When a polar o-phase (Pca21) HfO2 (111) film with 5 layers of metal ions and vacuum on both sides (polar direction c, 45 Å² surface cell with 1 H⁺ attached to the negative face and 1 NH2⁻ to the positive face) is calculated with LDA on r²SCAN+rVV10 geometries (remark: not checked against measurements; sensitive to the arrangement of H), the vacuum level (VL) offset of the +P face with respect to the −P face is 0.09 eV. We ran PBEsol on r²SCAN+rVV10 geometries on a polar o-phase (Pca21) ZrO2 (011) film with 8 layers of metal ions and vacuum on both sides (polar axis ∥ c, 1×2 cell (76 Å²), OH⁻ adsorption on the (+) face and H⁺ adsorption on the (−) face, 3 each per cell) (remark: not checked against measurements; it may have no barrier to the lower form; sensitive to the arrangement of H; only metastable) and found that its vacuum level (VL) offset of the +P face with respect to the −P face is -0.07 eV. We ran HSE06 on r²SCAN+rVV10 geometries on a polar o-phase (Pca21) Hf0.5Zr0.5O2 (011) film with 6 layers of metal ions and vacuum on both sides (3 H2O adsorbed per side and 1 H⁺ moved to the negative side from the positive side for every 37 Å², alternately stacked Hf and Zr planes, polar direction parallel to c) (remark: not checked against measurements; some molecules are loosely bound and turn easily; sensitive to the arrangement of H) and found that its vacuum level (VL) offset of the +P face with respect to the −P face is -0.22 eV and its shift in bulk-based ionization potential from the bare-slab value (averaged over both surfaces) is -0.28 eV.